At the RPBE on rescaled r2SCAN geometries level, mode I cleavage on (10-11) in Bi (R-3m) (A7 structure, cleaved between atomic layers separated by 2.01 Å) (remark: not checked against measurements; may depend on the slab's thickness) shows a relaxed cleavage energy (sum over both faces, 1×1 cell) of 0.651 J m⁻².
According to rev-vdW-DF2 on rescaled r2SCAN+rVV10 geometries, mode I cleavage on (001) in P (Cmce) (black-phosphorus-type structure, axes a < c < b, with a stepped cut in a cell of 3.30 × 10.68 Å) (remark: not checked against measurements; may be of another magnetic state) has a relaxed work of separation (both faces together, for the lowest structure found in r2SCAN+rVV10) of 0.872 J/m².
According to PBEsol on rescaled r2SCAN geometries, mode I cleavage on (001) in SiO2 (P4_2/mnm) (rutile structure, stepped cleavage, 5.92 Å × 5.92 Å surface cell) (remark: not checked against measurements; may depend on the slab's thickness) has an ideal work of separation to form two relaxed surfaces in the most favorable configuration found with r2SCAN of 4.31 J m⁻².
According to RPBE on rescaled r2SCAN geometries, mode I cleavage on (01-12) in Pd2Al3 (P-3m1) (D513, separation between layers spaced 1.93 Å, each face exposing Pd and Al) (remark: not checked against measurements; the indices depend on the axes' setting, which may be turned 180° about c from the usual one) has a relaxed cleavage energy (sum over both faces, 1×1 cell) of 2.64 J m⁻², an ideal work of separation W_sep to create two unrelaxed surfaces of 2.72 J m⁻² and a peak cohesive stress in unrelaxed cleavage, approximated by the stress at r2SCAN's peak-stress opening of 18.7 GPa.
At the r2SCAN level, cleavage on the (111) plane of GaAs (F-43m) (with a stepped cut in a cell of 8.02 × 8.02 Å at 60°) (remark: not checked against measurements; may depend on the slab's thickness) shows an ideal work of separation to form two relaxed surfaces in the most favorable configuration found with r2SCAN of 1.806 J m⁻².
At the PBEsol on rescaled r2SCAN geometries level, mode I cleavage on (111) in Ge (Fd-3m) (fracture between atomic planes initially 2.46 Å apart, faces reconstructed with lateral cell size 4.02 × 6.96 Å) (remark: not checked against measurements) shows an ideal work of separation to form two relaxed surfaces in the most favorable configuration found with r2SCAN of 2.06 J m⁻².
According to RPBE on rescaled r2SCAN geometries, mode I cleavage on (100) in Ir3Ta (Pm-3m) (Cu₃Au-type, interplanar spacing 1.95 Å at the cut, Ir/Ta mixed layer exposed on one fracture surface, Ir layer on the other) (remark: not checked against measurements) has a relaxed cleavage energy (sum over both faces, 1×1 cell) of 6.08 J m⁻², an ideal work of separation W_sep to create two unrelaxed surfaces of 6.34 J m⁻² and a peak cohesive stress in unrelaxed cleavage, approximated by the stress at r2SCAN's peak-stress opening of 44.2 GPa.
According to HSE06 on r2SCAN geometries, cleavage on the (211) plane of LiF (Fm-3m) (cut between atomic planes 0.81 Å apart, with Li and F outermost on both sides) (remark: not checked against measurements; the clean faces are a reconstruction, which may need heat to form) has a relaxed cleavage energy (sum over both faces, 1×1 cell) of 1.727 J m⁻².
At the PBEsol on rescaled r2SCAN geometries level, mode I cleavage on (001) in Ag3Sn (Pmmn) (D0a, axes a > c > b, interlayer spacing at the cut 1.75 Å, symmetric mixed Ag–Sn termination) (remark: not checked against measurements) shows a relaxed cleavage energy (sum over both faces, 1×1 cell) of 1.583 J m⁻², an ideal work of separation W_sep to create two unrelaxed surfaces of 1.622 J m⁻² and a peak cohesive stress in unrelaxed cleavage, approximated by the stress at r2SCAN's peak-stress opening of 10.5 GPa.
At the r2SCAN+rVV10 on r2SCAN geometries level, (0001) cleavage with Mn replacing Ru atoms at the fracture plane in Ru (P6_3/mmc) (manganese sheet concentration 3.95/nm², equivalent to 1 in every 4 primitive planar cells, neutral supercell, split at an interlayer distance of 2.13 Å) (remark: not checked against measurements; r2SCAN probably overstates the clean faces' magnetism) shows an ideal work of separation to form two relaxed surfaces of 6.16 J m⁻².
According to r2SCAN, cleavage on the (0001) plane of V2AlC (P63/mmc) (MAX-phase structure, cut between atomic planes 2.15 Å apart, with V outermost on one side and Al on the other) (remark: not checked against measurements; r2SCAN probably overstates the clean faces' magnetism) has a relaxed cleavage energy (sum over both faces, 1×1 cell) of 5.00 J m⁻², an ideal work of separation W_sep to create two unrelaxed surfaces of 5.04 J m⁻², a maximum traction under rigid separation of 31.7 GPa, a separation δ at maximum traction of 0.69 Å and a rigid separation energy per cut bond of 0.75 eV.
At the PBEsol on rescaled r2SCAN geometries level, (111) cleavage with Bi replacing Ir atoms at the fracture plane in Ir (Fm-3m) (bismuth sheet concentration 3.91/nm², equivalent to 1 in every 4 primitive planar cells, neutral supercell, split at an interlayer distance of 2.22 Å) (remark: not checked against measurements) shows an ideal work of separation to form two relaxed surfaces of 3.10 J m⁻².
According to r2SCAN, mode I cleavage on (211) in CoAl (Pm-3m) (stepped fracture surface, lateral cell size 4.88 Å by 7.98 Å) (remark: not checked against measurements) has an ideal work of separation to form two relaxed surfaces in the most favorable configuration found with r2SCAN of 5.72 J m⁻².
At the r2SCAN level, mode I cleavage on (100) in HfO2 (P4_2/nmc) (tetragonal phase, slab split between planes separated by 1.79 Å, each face exposing both Hf and O) (remark: not checked against measurements; may depend on the slab's thickness) shows a relaxed cleavage energy (sum over both faces, 1×1 cell) of 2.99 J m⁻².
According to r2SCAN, mode I cleavage on (110) in CuAu (P4/mmm) (L1_0 phase, Cu/Au terminations, interlayer spacing of 1.42 Å at the cleavage plane) (remark: not checked against measurements) has a relaxed cleavage energy (sum over both faces, 1×1 cell) of 2.71 J m⁻², an ideal work of separation W_sep to create two unrelaxed surfaces of 2.92 J m⁻², a maximum traction under rigid separation of 17.2 GPa, a separation δ at maximum traction of 0.7 Å and a rigid separation energy per cut bond of 0.31 eV.
According to r2SCAN+rVV10 on r2SCAN geometries, mode I cleavage on (101) in NbAl3 (I4/mmm) (D0_22 structure, stepped cleavage in a 5.07 × 7.42 Å cell, γ = 73°) (remark: not checked against measurements; r2SCAN probably overstates the clean faces' magnetism) has an ideal work of separation to form two relaxed surfaces in the most favorable configuration found with r2SCAN of 4.56 J m⁻².
At the r2SCAN level, (100) cleavage with Ge replacing Mo atoms at the fracture plane in Mo (Im-3m) (germanium sheet concentration 2.52/nm², equivalent to 1 in every 4 primitive planar cells, neutral supercell, split at an interlayer distance of 1.58 Å) (remark: not checked against measurements; r2SCAN probably overstates the clean faces' magnetism) shows an ideal work of separation to form two relaxed surfaces of 6.00 J m⁻².
At the r2SCAN+rVV10 on r2SCAN geometries level, mode I cleavage on (110) in CdSe (F-43m) (interlayer spacing 2.17 Å at the cut, mixed Cd/Se termination on both faces) (remark: not checked against measurements) shows a relaxed cleavage energy (sum over both faces, 1×1 cell) of 0.936 J m⁻², an ideal work of separation W_sep to create two unrelaxed surfaces of 1.469 J m⁻² and a peak cohesive stress in unrelaxed cleavage, approximated by the stress at r2SCAN's peak-stress opening of 9.06 GPa.
According to r2SCAN+rVV10 on r2SCAN geometries, cleavage through a sheet of interstitial H in the (10-10) plane of GaN (P63mc) (wurtzite structure, 12.09 H per nm² or 2 per primitive cell of the plane, neutral cell, cut between atomic planes 1.84 Å apart, with Ga and N outermost on both sides) (remark: not checked against measurements; the guests shear the closed cell, which makes the changes in the works too low; the guests' form in the crystal is probably only metastable) has an ideal work of separation to form two relaxed surfaces of 0.057 J m⁻².
At the RPBE on rescaled r2SCAN geometries level, mode I cleavage on (101) in VAl3 (I4/mmm) (D0_22 structure, stepped cleavage in a 4.89 × 7.21 Å cell, γ = 74°) (remark: not checked against measurements; may be of another magnetic state) shows an ideal work of separation to form two relaxed surfaces in the most favorable configuration found with r2SCAN of 3.32 J m⁻².
At the r2SCAN level, cleavage on the (01-12) plane of WC (P-6m2) (WC-type structure, cut between atomic planes 0.41 Å apart, with C outermost on one side and W on the other) (remark: not checked against measurements; r2SCAN probably overstates the clean faces' magnetism) shows a relaxed cleavage energy (sum over both faces, 1×1 cell) of 8.49 J m⁻², an ideal work of separation W_sep to create two unrelaxed surfaces of 10.73 J m⁻², a maximum traction under rigid separation of 83.3 GPa, a separation δ at maximum traction of 0.53 Å and a rigid separation energy per cut bond of 1.88 eV.
According to PBEsol on rescaled r2SCAN geometries, mode I cleavage on (100) in AlSb (F-43m) (cleavage between adjacent Al and Sb planes spaced 1.54 Å apart) (remark: not checked against measurements; the clean faces are a reconstruction, which may need heat to form; may depend on the slab's thickness) has a relaxed cleavage energy (sum over both faces, 1×1 cell) of 2.48 J m⁻².
According to RPBE on rescaled r2SCAN geometries, (111) cleavage with S replacing Cu atoms at the fracture plane in Cu (Fm-3m) (sulfur sheet concentration 6.03/nm², equivalent to 1 in every 3 primitive planar cells, neutral supercell, split at an interlayer distance of 2.06 Å) (remark: not checked against measurements) has an ideal work of separation to form two relaxed surfaces of 1.00 J m⁻².
At the r2SCAN+rVV10 on r2SCAN geometries level, mode I cleavage on (101) in IrO2 (P4_2/mnm) (structure type: rutile, bulk interlayer distance at the cut: 0.99 Å, termination: O on each side) (remark: not checked against measurements) shows a relaxed cleavage energy (sum over both faces, 1×1 cell) of 4.55 J m⁻², an ideal work of separation W_sep to create two unrelaxed surfaces of 5.21 J m⁻² and a peak cohesive stress in unrelaxed cleavage, approximated by the stress at r2SCAN's peak-stress opening of 48.7 GPa.
At the r2SCAN+rVV10 on r2SCAN geometries level, mode I cleavage on (100) in Cu3Sn (Pmmn) (D0a structure, axes b < c < a, with a stepped cut in a cell of 4.28 × 9.56 Å) (remark: not checked against measurements) shows an ideal work of separation to form two relaxed surfaces in the most favorable configuration found with r2SCAN of 2.74 J m⁻².
At the r2SCAN+rVV10 on r2SCAN geometries level, mode I cleavage on (210) in CoSi2 (Fm-3m) (CaF2-type, cut across a 0.59 Å interplanar gap to give one Co- and one Si-terminated surface) (remark: not checked against measurements; r2SCAN probably overstates the clean faces' magnetism) shows a relaxed cleavage energy (sum over both faces, 1×1 cell) of 4.79 J m⁻², an ideal work of separation W_sep to create two unrelaxed surfaces of 5.21 J m⁻² and a peak cohesive stress in unrelaxed cleavage, approximated by the stress at r2SCAN's peak-stress opening of 31.9 GPa.
According to r2SCAN, mode I cleavage on (111) in ZnSe (F-43m) (cut with steps, periodic cell with sides 8.02 and 8.02 Å and included angle 60°) (remark: not checked against measurements; may depend on the slab's thickness) has an ideal work of separation to form two relaxed surfaces in the most favorable configuration found with r2SCAN of 1.212 J m⁻².
At the r2SCAN on rescaled PBEsol geometries level, (0001) cleavage with Cr replacing Co atoms at the fracture plane in Co (P6_3/mmc) (chromium sheet concentration 4.78/nm², equivalent to 1 in every 4 primitive planar cells, neutral supercell, split at an interlayer distance of 1.98 Å) (remark: not checked against measurements) shows an ideal work of separation to form two relaxed surfaces of 4.29 J m⁻².
At the RPBE on rescaled r2SCAN geometries level, mode I cleavage on (001) in Mo2C (Pbcn) (ζ-Fe2N type, a < c < b, cut through an atomic plane with its atoms shared between the two faces, both faces C-terminated) (remark: not checked against measurements) shows a relaxed cleavage energy (sum over both faces, 1×1 cell) of 5.83 J m⁻².
At the PBEsol on rescaled r2SCAN geometries level, mode I cleavage on (001) in NbP (I4_1md) (NbAs structure, interlayer spacing of 1.91 Å at the cleavage plane before separation, one face Nb-terminated and the other P-terminated) (remark: not checked against measurements; may be of another magnetic state; the clean faces are a reconstruction, which may need heat to form) shows a relaxed cleavage energy (sum over both faces, 1×1 cell) of 3.63 J m⁻².
At the r2SCAN+rVV10 on r2SCAN geometries level, mode I cleavage on (110) in PbSe (Fm-3m) (interlayer spacing 2.18 Å at the cut, mixed Pb/Se termination on both faces) (remark: not checked against measurements) shows a relaxed cleavage energy (sum over both faces, 1×1 cell) of 1.036 J m⁻², an ideal work of separation W_sep to create two unrelaxed surfaces of 1.406 J m⁻² and a peak cohesive stress in unrelaxed cleavage, approximated by the stress at r2SCAN's peak-stress opening of 7.46 GPa.
According to r2SCAN+rVV10 on r2SCAN geometries, mode I cleavage on (10-10) in Hf (P6_3/mmc) (cleaved between atomic layers spaced 1.84 Å apart) (remark: not checked against measurements; r2SCAN probably overstates the clean faces' magnetism) has a relaxed cleavage energy (sum over both faces, 1×1 cell) of 4.52 J m⁻², an ideal work of separation W_sep to create two unrelaxed surfaces of 4.58 J m⁻² and a peak cohesive stress in unrelaxed cleavage, approximated by the stress at r2SCAN's peak-stress opening of 22.4 GPa.